First-principles data

PBEsol predicts that kyanite (Al2SiO5) has a ΔHf of -3.02 eV/atom. Measurements on it find a formation enthalpy of -2596 kJ/mol, or -3.3632 eV/atom (kyanite, 298 K, calorimetry).
SevenNet-0 (machine-learned potential) predicts that rhombohedral RuRh in R-3m, #166 has a ΔHf of 0.05 eV/atom.
SevenNet-0+D3(BJ) (machine-learned potential) gives monoclinic HfNbO4 in C2/m, #12 a ΔHf of -2.94 eV/atom.
RPBE predicts that TiSi2O6 in C222 (remark: doubtful: it includes the strain energy of another functional's geometry) has a ΔHf of -2.60 eV/atom.
LDA predicts that Hg3ZnS2Se2 in Cm (remark: doubtful: it includes the strain energy of another functional's geometry) has a ΔHf of -0.34 eV/atom.
PBE predicts that trigonal ordered HgS0.5Se0.5 in P3m1, #156 has a ΔHf of -0.18 eV/atom.
PBE predicts that tetragonal GaAl2 in I4/mmm, #139 has a ΔHf of 0.02 eV/atom.
r2SCAN predicts that tetragonal InSr2NbO6 in P4/mmm, #123 (remark: doubtful: it includes the strain energy of another functional's geometry) has a ΔHf of -2.77 eV/atom.
revPBE predicts that Tl2Ga2SeTe3 in Cmcm (remark: doubtful: it includes the strain energy of another functional's geometry) has a ΔHf of -0.42 eV/atom.
MACE-MPA-0 (machine-learned potential) predicts that tetragonal Pb2ZrSnO6 in P4/mmm, #123 has a ΔHf of -2.02 eV/atom.
TPSS predicts that orthorhombic AgInClBr in Amm2, #38 (remark: doubtful: it includes the strain energy of another functional's geometry) has a ΔHf of -0.51 eV/atom.
optB88-vdW gives HfPt3SSe7 in Pm (remark: doubtful: it includes the strain energy of another functional's geometry) a ΔHf of -0.59 eV/atom.
PBE gives trigonal Zr2SiN3 in P-3m1, #164 (remark: doubtful: it includes the strain energy of another functional's geometry) a ΔHf of -1.00 eV/atom.
PBEsol predicts that orthorhombic Ti2SnO in Cmmm, #65 has a ΔHf of -1.30 eV/atom.
MACE-MPA-0 (machine-learned potential) gives SiC in P3m1 (remark: doubtful: it includes the strain energy of another functional's geometry) a ΔHf of 0.51 eV/atom. When SiC (phase not stated) is measured, the formation enthalpy is -15 kcal/mol (298 K).
PBEsol gives rhombohedral Ga5AlN6 in R3, #146 a ΔHf of -0.77 eV/atom.